Calculated properties

When CsRb2Bi (Fm-3m) is calculated with HSE12s (remark: without LO-TO splitting), the highest optical phonon frequency at Γ is 70 1/cm.

When ZnBiI (Cmcm) is calculated with HSE06+D3(BJ) (remark: without LO-TO splitting), the highest optical phonon frequency at Γ is 203 1/cm.